DFT results

GGA-PBEsol gives a (100) film of VRh2 (about 10 Å thick, with Ni for the outermost Rh) an average DOS within approximately ±0.2 eV of the Fermi level of 1.150 states/eV per atom. r²SCAN predicts that a (001)-oriented LaRhGe surface (C2/m, monoclinic) (10.4 Å thin film) has a γ_surf of 0.86 J m⁻². GFN1-xTB (tight binding) predicts that Bi substituting for Pt (site 1 of 2) in TiPt4Se10 (P-3m1) (1 in 12) has an average DOS within approximately ±0.4 eV of the Fermi level of 0.619 states/eV per atom. r²SCAN predicts that SnGeC4Si2 (I-4, tetragonal) has an incompressibility of 192 GPa. r²SCAN+SOC predicts that the (110) surface of MgHfPtPd (F-43m) (4.6 Å film) has an average DOS within approximately ±0.2 eV of the Fermi level of 0.632 states/eV per atom. vdW-DF2 predicts that a sheet of cadmium iodide has an ionization energy of 6.63 eV. rev-vdW-DF2 predicts that Rb2CuTaS4 (Fddd, orthorhombic) has a computed direct band gap of 2.515 eV. r²SCAN gives Zr substituting for Sc in Sc2CuAl (P4/mmm) (12.5% Zr) an average DOS within approximately ±0.4 eV of the Fermi level of 0.668 states/eV per atom. HSE predicts that a (100)-oriented VAlO3 surface (P2_1/m, monoclinic) (14.7 Å thin film) (remark: not the ground state) has a computed band gap E_g of 2.64 eV. HSEsol+SOC predicts that a (110)-oriented OsRuP4 surface (P2/m, monoclinic) (10.1 Å thin film) (remark: doubtful: it includes the strain energy of another functional's geometry) has a γ_surf of 2.04 J m⁻². r²SCAN+D3(BJ)-ATM+SOC gives a (001)-oriented Nb2VC2 surface (C2/m, monoclinic) (11.0 Å thin film) a γ_surf of 3.00 J m⁻². PET-MAD-S 1.6 (machine-learned potential) gives MgSc2In (C2/m) an incompressibility of 60 GPa. HISS predicts that potassium manganese chloride (P2_1/m, monoclinic) (remark: not the ground state) has a magnetic moment per atom of 1.00 μB/atom. HSE gives the (010) surface of BiSO3F (P21/m) (10.6 Å film) a computed direct band gap of 4.141 eV. DFT-LDA gives a (110)-oriented PuIn surface (P4/mmm, tetragonal) (13.2 Å thin film) an electron work function of 4.01 eV. rev-vdW-DF2 predicts that Pd_Co in MgY2CoC (P4/mmm, tetragonal) (1-in-6 replacement) has an average DOS within approximately ±0.4 eV of the Fermi level of 0.634 states/eV per atom.